{"compound": "NdPbSb3", "space_group": "Aem2", "method": "r2SCAN+rVV10", "remark": "4f moments left out", "magnetization M [Bohr magnetons per atom]": 0.00}
{"compound": "triclinic silver mercury sulfide Ag₂Hg₃S₄", "space_group": "No. 2", "method": "r2SCAN+rVV10", "magnetization M [Bohr magnetons per atom]": 0.00}
{"compound": "monoclinic La-Pd-Cu compound La₂Pd₂Cu₁₅", "space_group": "No. 12", "method": "r2SCAN meta-GGA", "magnetization M [Bohr magnetons per atom]": 0.00}
{"compound": "rhombohedral thallium lutetium sulfide TlLuS₂", "space_group": "No. 166", "method": "r2SCAN meta-GGA", "magnetization M [Bohr magnetons per atom]": 0.00}
{"compound": "orthorhombic Gd-Pd-Sn compound GdPdSn", "space_group": "No. 62", "method": "r2SCAN meta-GGA", "magnetization M [Bohr magnetons per atom]": 0.00}
{"compound": "tetragonal lithium manganese zinc phosphide Li₂MnZnP₂", "space_group": "No. 129", "method": "r2SCAN+rVV10", "magnetization M [Bohr magnetons per atom]": 0.00}
{"compound": "monoclinic silver cobalt fluoride Ag₃Co₂F₇", "space_group": "No. 8", "method": "r2SCAN+U", "magnetization M [Bohr magnetons per atom]": 0.00}
{"compound": "orthorhombic AlPO₄", "space_group": "No. 21", "method": "r2SCAN meta-GGA", "magnetization M [Bohr magnetons per atom]": 0.00}